RhPtCu2 in P4/mmm by hybrid DFT (HSE06) → density of electronic states g(E) within roughly 0.4 eV on either side of the Fermi level 0.898 states/eV per atom
Ni2PtF8 in C2/m by DFT (r2SCAN) (remark: not the ground state) → ΔEf -1.9 eV/atom
ordered AgGe₀.₅Si₀.₅S₂ in Pmn2₁, (010) surface plane, 12.8-Å-thick slab by DFT-LDA → ionization potential 5.7 eV
GeSiCSn in C2 by DFT (r2SCAN) → lattice constant a 7.437 angstrom, cell parameter along the b axis 10.38 angstrom, unit-cell parameter c 5.165 angstrom, calculated density 5.359 g/cc, ⟨dNN⟩ 2.136 angstrom, avg. distance from Ge to its 4 NNs 2.491 angstrom
RhKCs₂Cl₆ in Fm3̄m, neutral vacant Cs site (Va_Cs), cell size N_atoms = 40 by DD-RSH-CAM (remark: doubtful: the result may have an error that comes from the set-up or the analysis) → largest local spin magnetic moment μ_spin 0.242 μB
Ge7Si5C2 in R3m by hybrid DFT (HSE06) → density of electronic states g(E) within roughly 0.4 eV on either side of the Fermi level 0.044 states/eV per atom
YMg₅, (101) slab, approximately 13 Å in thickness, {301}-oriented in the parent tetragonal frame, calcium in place of the outermost magnesium by hybrid DFT (HSE06) → electron work function 2.9 eV
La3Rh2Pt7 in C2/m, neutral Pt vacancy (6-fold site), 36-atom cell by hybrid DFT (HSE06) → density of electronic states g(E) within roughly 0.4 eV on either side of the Fermi level 0.528 states/eV per atom